Calculated properties

| Formula | Symmetry | Method | Volume per atom [Å^3/atom] |
|---|---|---|---|
| TaW5Mo4 | P4/mmm | r²SCAN | 16.0 |
| La2STeH2 | P-3m1 | SevenNet-l3i5 (machine-learned potential) | 20.4 |